{"compound": "RuCu2O6", "space_group": "P42/mnm", "method": "r²SCAN", "largest atom-resolved magnetic moment [Bohr magnetons]": 0.70, "net magnetization [T]": 0.00, "spin polarization ratio at the Fermi energy (absolute value) [%]": 0.00, "E(lowest non-FM order) − E(FM) [meV per magnetic atom]": -69}
{"compound": "Cu4O3(O2)", "space_group": "C2/c", "method": "r2SCAN+U", "B_0 [GPa]": 118}